Simulation summary

With mBEEF, we obtain for BaMgAg (space group P4/nmm) a N(E) within ~0.2 eV of EF of 0.794 states/eV per atom.

Calculations on monoclinic CoGePtSi (space group Pm, no. 6) (keeping the PtPdGeSi lattice) with SCAN yield a N(E) within ~0.2 eV of EF of 0.291 states/eV per atom.

Calculations on cubic TaVW2 (space group Fm-3m, no. 225) with SCAN yield a N(E) within ~0.2 eV of EF of 0.755 states/eV per atom and a mean Fermi speed of 6.177 10⁵ m/s.

With DFT (LDA), we obtain for hexagonal CoCu2Ni (space group P-6m2, no. 187) a N(E) within ~0.2 eV of EF of 0.972 states/eV per atom, an electron spin polarization in an energy window around EF of -49.39 % and a largest single-site spin moment (m_max) of 1.618 μB.

With DFT-PBEsol, we obtain for hexagonal AgAs2AuEu2 (space group P-6m2, no. 187) (uniaxial [1-100] strain of +3%, laterally clamped) a N(E) within ~0.2 eV of EF of 1.507 states/eV per atom, an electron spin polarization in an energy window around EF of 96.28 %, a largest single-site spin moment (m_max) of 6.578 μB, an energy relative to the unstrained structure of 8.216 meV per atom and a stress along the uniaxial loading direction (positive for tension) of 3.981 GPa.

With optB88-vdW, we obtain for Ag4CuIn3 (space group P3m1) (+1.6% biaxial strain in the (11-20) plane) a N(E) within ~0.2 eV of EF of 0.292 states/eV per atom.

Calculations on hexagonal CuSnSr (space group P6_3/mmc, no. 194) with vdW-DF-C09 (remark: doubtful: it relaxed to a cell whose proportions differ from the given one's by over 8%) yield a N(E) within ~0.2 eV of EF of 0.874 states/eV per atom, a GH of 24.00 GPa, a VRH Young's modulus of 61.36 GPa, a stiffness matrix element C11 of 104.0 GPa, a stiffness matrix element C12 of 38.97 GPa and a stiffness matrix element C13 of 39.04 GPa.

With TM, we obtain for cubic BBi2Ni6 (space group Fm-3m, no. 225) a N(E) within ~0.2 eV of EF of 0.822 states/eV per atom.